{"compound": "Na8HfSb4", "space_group": "Fd-3m", "method": "r2SCAN+rVV10", "mean phonon frequency (Na) [cm-1]": 134, "mean phonon frequency (Hf) [cm-1]": 123, "mean phonon frequency (Sb) [cm-1]": 96}
{"compound": "Bi1 Mg1 O6 Te1", "space_group": "P-31c", "method": "r2SCAN+SOC", "remark": "The undoped crystal's own electrons and holes change the coefficient by 10 μV/K or more up to 10²¹ per cm³ at 300 K, up to 10²¹ at 600 K and up to 10²¹ at 900 K, and the second set's often at heavier doping and lower temperature too. Those values hang on the overlap, and on giving electrons and holes the same relaxation time. r2SCAN can close a real gap. HSE06 gives these bands no gap", "undoped Seebeck coefficient with scattering by density of states (300 K) [μV/K]": 2, "undoped Seebeck coefficient with scattering by density of states (600 K) [μV/K]": 12, "undoped Seebeck coefficient with scattering by density of states (900 K) [μV/K]": 25}
{"compound": "La2 O5 Se2 Ti2", "space_group": "C2/m", "system": "holes", "method": "r2SCAN+SOC", "remark": "The undoped crystal's own electrons and holes change the coefficient by 10 μV/K or more up to 10¹⁸ per cm³ at 900 K, and the second set's often at heavier doping and lower temperature too. Those values hang on the gap, and on giving electrons and holes the same relaxation time. r2SCAN usually makes a gap too narrow. HSE06 gives these bands a gap of 1.50 eV", "Seebeck coefficient at 300 K (doping 1e+18 per cm³) [μV/K]": 480, "Seebeck coefficient at 300 K (doping 1e+19 per cm³) [μV/K]": 282, "Seebeck coefficient at 300 K (doping 1e+20 per cm³) [μV/K]": 93, "Seebeck coefficient at 300 K (doping 1e+21 per cm³) [μV/K]": 32}
{"compound": "Ba2 C3 Cs2 O9", "space_group": "I213", "method": "DFT (r2SCAN)", "static dielectric constant": 7.9}